Calculated properties

1. Sc3SiC (#221), Ge atom occupying a Si lattice site (GeSi), 1 in 8: r2SCAN a-axis length 4.420 Å, average bond length at the dopant site (12 nearest neighbors) 3.142 Å, relative variation of the volume per atom 0.125 %